First-principles data

SrCuTeF (space group P4/nmm), (102) surface, ending in CuF over Te / DFT-r2SCAN / filled surface states above valence top: 0.35 eV / empty surface states below conduction bottom: 0.17 eV / tensile surface stress averaged over directions: 0.7 N/m